DFT results

We ran revPBE on the NaTl-type LiZn(111) surface (14.2 Å film) (remark: doubtful: it includes the strain energy of another functional's geometry) and found that its surface energy per unit area is 0.80 J/m^2.
We ran PET-OMat-S (machine-learned potential) on the tetragonal LaNi2P2(100) surface (I4/mmm) (8.0 Å film) and found that its surface energy per unit area is 1.04 J/m^2.
We ran r²SCAN on the (100) surface of Nb3V (Pmma) (8.0 Å film) (remark: doubtful: it includes the strain energy of another functional's geometry) and found that its surface energy per unit area is 2.39 J/m^2.
When the cubic zirconium mononitride(001) surface (18.2 Å film) is calculated with SevenNet-l3i5 (machine-learned potential), the surface energy per unit area is 1.22 J/m^2.
When the tetragonal lithium nickelate(001) surface (I4_1/amd) (8.3 Å film) is calculated with PET-OMAD-S (machine-learned potential), the surface energy per unit area is 1.38 J/m^2.
When the (100) surface of PdZnAl4 (I422) (12.4 Å film) is calculated with PET-OMat-S (machine-learned potential), the surface energy per unit area is 0.93 J/m^2.
When the rhombohedral CdInAlO4(11-20) surface (R3m) (6.7 Å film) is calculated with MACE-MPA-0+D3(BJ) (machine-learned potential), the surface energy per unit area is 1.09 J/m^2.
We ran WC on the trigonal Pt2Ga3(0001) surface (P-3m1) (10.4 Å film) (remark: doubtful: it includes the strain energy of another functional's geometry) and found that its surface energy per unit area is 1.16 J/m^2.
When the rhombohedral ordered In0.4Ga0.4Al0.2P(11-20) surface (R3m) (7.9 Å film) is calculated with r²SCAN (remark: doubtful: it includes the strain energy of another functional's geometry), the surface energy per unit area is 0.77 J/m^2.
We ran MACE-MPA-0 (machine-learned potential) on the (110) surface of CoNiSi (F-43m) (7.6 Å film) and found that its surface energy per unit area is 1.38 J/m^2.
We ran revPBE on the orthorhombic PdSeS(100) surface (Pca2_1) (11.5 Å film) (remark: doubtful: it includes the strain energy of another functional's geometry) and found that its surface energy per unit area is 0.37 J/m^2.
We ran GGA-PBEsol on the orthorhombic WGeSi(010) surface (Cmcm) (12.1 Å film) (remark: doubtful: it includes the strain energy of another functional's geometry) and found that its surface energy per unit area is 2.17 J/m^2.
We ran PET-OMAD-S (machine-learned potential) on the trigonal TiWC(11-20) surface (P3m1) (7.5 Å film) and found that its surface energy per unit area is 3.57 J/m^2.
We ran EAM (force field) on the orthorhombic Fe2CoNi(110) surface (Pmmm) (4.1 Å film) and found that its surface energy per unit area is 1.65 J/m^2.
When the hexagonal Ag3In(11-20) surface (P-6m2) (7.7 Å film) is calculated with r2SCAN+SOC (remark: doubtful: it includes the strain energy of another functional's geometry), the surface energy per unit area is 0.68 J/m^2.
When the C11b tungsten disilicide(110) surface (6.8 Å film) is calculated with r2SCAN+SOC (remark: doubtful: it includes the strain energy of another functional's geometry), the surface energy per unit area is 2.38 J/m^2.